Simulation summary

When splitting off of C from adsorbed CHCHCHC, leaving adsorbed CHCHCH, on Si-terminated tetragonal MoSi2(112) is calculated with harmonic transition-state theory on rev-vdW-DF2 (remark: this method missed its lab check on barriers; the surface itself rearranges), the log10 of the reverse rate coefficient in s⁻¹ per surface site at 300 °C, for unit coverages of the reacting species is 6.2.
When the loss of one H atom from adsorbed N2H4 to the Mo(110) surface, leaving NH2NH* and H*, at a NH precoverage of 7.1 per nm² (1.12 nm² cell) is calculated with harmonic transition-state theory on RPBE//rev-vdW-DF2 (remark: the layer rearranges into a lower form than its reference; the layer has a lower arrangement that the search missed; the layer rearranges into a higher form than its reference, and a lower one may exist; the search may have missed a lower arrangement of the layer), the log10 of the reverse rate coefficient in s⁻¹ per surface site at 300 °C, for unit coverages of the reacting species is -2.1.
We ran harmonic transition-state theory on r²SCAN+rVV10//rev-vdW-DF2 on SiN* → N* + Si* on the Si-terminated C54-TiSi2(111) surface (remark: the same calculation in rev-vdW-DF2 missed its lab check on barriers; the surface itself rearranges) and found that its log10 of the reverse rate coefficient in s⁻¹ per surface site at 300 °C, for unit coverages of the reacting species is 6.8.
We ran harmonic transition-state theory on optB88-vdW//rev-vdW-DF2 on C2H5(ads) → CH3CH(ads) + H(ads) on Si-terminated tetragonal WSi2(112) (remark: the same calculation in rev-vdW-DF2 missed its lab check on barriers; the surface itself rearranges; the barrier may be too low, as DFT didn't follow the whole path) and found that its log10 of the reverse rate coefficient in s⁻¹ per surface site at 300 °C, for unit coverages of the reacting species is 2.8.
We ran harmonic transition-state theory on RPBE//rev-vdW-DF2 on SiH2Cl2* dissociation to SiH2Cl* and Cl* on the Co/Si-terminated CoSi(100) surface at a preadsorbed Co coverage of 20.5 nm⁻² (1.17 nm² cell) (remark: an adsorbed state may be short-lived; the saddle is mainly another motion than the bond's breaking; further bonds break past the saddle) and found that its log10 of the reverse rate coefficient in s⁻¹ per surface site at 300 °C, for unit coverages of the reacting species is -7.5.
When SiBrI_ads → SiI_ads + Br_ads on silicon-terminated NbSi2(10-12) is calculated with harmonic transition-state theory on optB88-vdW//rev-vdW-DF2 (remark: the same calculation in rev-vdW-DF2 missed its lab check on barriers; a pose with a barely broken bond is lower), the log10 of the reverse rate coefficient in s⁻¹ per surface site at 300 °C, for unit coverages of the reacting species is 4.0.
When Ta(NH)I3* decomposition to TaI3* and NH* over the N-terminated (10-11) facet of epsilon-TaN is calculated with harmonic transition-state theory on r²SCAN+rVV10//rev-vdW-DF2 (remark: the same calculation in rev-vdW-DF2 missed its lab check on barriers; only an estimate, as no saddle converged; a reactant or product has no intact minimum), the log10 of the reverse rate coefficient in s⁻¹ per surface site at 300 °C, for unit coverages of the reacting species is 3.9.
We ran harmonic transition-state theory on r²SCAN+rVV10//rev-vdW-DF2 on IrCl3* + B* → IrCl2* + BCl* on Ir(111) (remark: the same calculation in rev-vdW-DF2 missed its lab check on barriers; a bond is so stretched that an adsorbate may be little more than its pieces) and found that its log10 of the reverse rate coefficient in s⁻¹ per surface site at 300 °C, for unit coverages of the reacting species is -1.8.
When Zn(C2H5)Cl* → Zn(C2H5)* + Cl* on Rh(111) is calculated with harmonic transition-state theory on r²SCAN+rVV10//rev-vdW-DF2 (remark: the same calculation in rev-vdW-DF2 missed its lab check on barriers; no saddle, as the path falls straight to the products; the slab's lower magnetic state isn't used; a reactant or product has no intact minimum), the log10 of the reverse rate coefficient in s⁻¹ per surface site at 300 °C, for unit coverages of the reacting species is 9.8.
We ran harmonic transition-state theory on RPBE//rev-vdW-DF2 on the reaction Co(CO)3* → Co(CO)2* + CO* on Co(0001) (remark: the program warned about an electronic state) and found that its log10 of the reverse rate coefficient in s⁻¹ per surface site at 300 °C, for unit coverages of the reacting species is 7.9.
We ran harmonic transition-state theory on RPBE//rev-vdW-DF2 on the reaction Al(CH3CH(CH2)CH3)2(CH2CHCH2)* → Al(CH3CH(CH2)CH3)(CH2CHCH2)* + CH3CH(CH2)CH3* on Al/Co-terminated CoAl(110) and found that its log10 of the reverse rate coefficient in s⁻¹ per surface site at 300 °C, for unit coverages of the reacting species is 3.2 and its log10 of the reactive sticking coefficient at 300 °C is -3.3.
We ran harmonic transition-state theory on r²SCAN+rVV10//rev-vdW-DF2 on WOBr4* → WOBr3* + Br* on W(110) (remark: the same calculation in rev-vdW-DF2 missed its lab check on barriers; a bond is so stretched that an adsorbate may be little more than its pieces; no saddle, as the path falls straight to the products; a reactant or product has no intact minimum) and found that its log10 of the reverse rate coefficient in s⁻¹ per surface site at 300 °C, for unit coverages of the reacting species is 1.8.
When the reaction BBB* → B2* + B* on Ni/Si-terminated NiSi(111) is calculated with harmonic transition-state theory on rev-vdW-DF2 (remark: this method missed its lab check on barriers; the saddle has no imaginary mode on a rigid slab; the barrier may be too low, as DFT didn't follow the whole path), the log10 of the reverse rate coefficient in s⁻¹ per surface site at 300 °C, for unit coverages of the reacting species is 3.3.
We ran harmonic transition-state theory on r²SCAN+rVV10//rev-vdW-DF2 on the Ti(NH)Cl3*-to-Ti(HCl)NCl2* step over the N/Ti-terminated TiN(100) facet (remark: the same calculation in rev-vdW-DF2 missed its lab check on barriers; a bond is so stretched that an adsorbate may be little more than its pieces) and found that its log10(k_−1/s⁻¹), reverse step, T = 300 °C is 11.5.
We ran harmonic transition-state theory on optB88-vdW//rev-vdW-DF2 on the surface reaction HI* + F* → HF* + I* on the Ru(0001) surface (remark: the same calculation in rev-vdW-DF2 missed its lab check on barriers) and found that its log10 of the reverse rate coefficient in s⁻¹ per surface site at 300 °C, for unit coverages of the reacting species is 0.1.
We ran harmonic transition-state theory on optB88-vdW//rev-vdW-DF2 on the surface reaction CH2OH(ads) → CH2(ads) + OH(ads) on Mo/N-terminated β-Mo2N(001) (remark: the same calculation in rev-vdW-DF2 missed its lab check on barriers) and found that its log10 of the reverse rate coefficient in s⁻¹ per surface site at 300 °C, for unit coverages of the reacting species is -0.3.
When scission of chemisorbed SiCl2I2 into adsorbed SiCl2I and adsorbed I on CsCl-type RuSi(110) with Ru/Si termination is calculated with harmonic transition-state theory on RPBE//rev-vdW-DF2 (remark: it probably has a faster way to split), the log10 of the reverse rate coefficient in s⁻¹ per surface site at 300 °C, for unit coverages of the reacting species is -2.6 and the log10 of the reactive sticking coefficient at 300 °C is -7.7.
When the reaction Al(C2H5)2* + TiCpCl3* → Al(C2H5)2Cl* + TiCpCl2* on Al-terminated γ-TiAl(110) is calculated with harmonic transition-state theory on r²SCAN+rVV10//rev-vdW-DF2 (remark: the same calculation in rev-vdW-DF2 missed its lab check on barriers; the energy of spin polarization is rev-vdW-DF2's; the program warned about an electronic state; only an estimate, as no saddle converged; the slab's lower magnetic state isn't used; a reactant or product has no intact minimum), the log10 of the reverse rate coefficient in s⁻¹ per surface site at 300 °C, for unit coverages of the reacting species is -1.6.
We ran harmonic transition-state theory on optB88-vdW//rev-vdW-DF2 on CH2OH_ads → HCHO_ads + H_ads on aluminum-terminated Al3Ta(110) (remark: the same calculation in rev-vdW-DF2 missed its lab check on barriers; a lower minimum than the products' lies just after the saddle) and found that its log10 of the reverse rate coefficient in s⁻¹ per surface site at 300 °C, for unit coverages of the reacting species is 7.7.
When CH3CCH_ads → CH2CCH_ads + H_ads on aluminum-terminated RuAl(100) is calculated with harmonic transition-state theory on optB88-vdW//rev-vdW-DF2 (remark: the same calculation in rev-vdW-DF2 missed its lab check on barriers), the log10 of the reverse rate coefficient in s⁻¹ per surface site at 300 °C, for unit coverages of the reacting species is 1.5 and the log10 of the reactive sticking coefficient at 300 °C is -1.3.
When H loss from SiH2I2* to give SiHI2* and H* on the Si-terminated (210) facet of HfSi (axis convention b < c < a) is calculated with harmonic transition-state theory on RPBE//rev-vdW-DF2 (remark: an adsorbate has partly split; it probably has a faster way to split), the log10 of the reverse rate coefficient in s⁻¹ per surface site at 300 °C, for unit coverages of the reacting species is 8.8.
We ran harmonic transition-state theory on RPBE//rev-vdW-DF2 on Al(CH3)3I* + TiI3* -> Al(CH3)2I* + Ti(CH3)I3* on Al-terminated Al3Ti (110) (remark: an adsorbate has partly split; only an estimate, as no saddle converged) and found that its log10 of the reverse rate coefficient in s⁻¹ per surface site at 300 °C, for unit coverages of the reacting species is 6.6.
We ran harmonic transition-state theory on optB88-vdW//rev-vdW-DF2 on chlorine transfer from SiBrCl3* to the Sc/Si-terminated ScSi(010) surface (c < a < b axis convention) to give SiBrCl2* and Cl* (remark: the same calculation in rev-vdW-DF2 missed its lab check on barriers; the program warned about an electronic state; it probably has a faster way to split; no saddle, as the path falls straight to the products; a reactant or product has no intact minimum) and found that its log10 of the reverse rate coefficient in s⁻¹ per surface site at 300 °C, for unit coverages of the reacting species is -22.5.
We ran harmonic transition-state theory on optB88-vdW//rev-vdW-DF2 on bond scission in Al(CH3)3* to give Al(CH3)2* and CH3* on Al-terminated θ-CuAl2(001) with a pre-existing acac adlayer of 2.2 ligands per nm² (1.83 nm² cell, acac: acetylacetonate) (remark: the same calculation in rev-vdW-DF2 missed its lab check on clean surfaces' barriers; the surface itself rearranges; the layer rearranges into a higher form than its reference, and a lower one may exist; the layer has a lower arrangement that the search missed; the barrier may be too low, as DFT didn't follow the whole path; getting through the layer probably has a higher barrier) and found that its log10 of the reverse rate coefficient in s⁻¹ per surface site at 300 °C, for unit coverages of the reacting species is -3.3.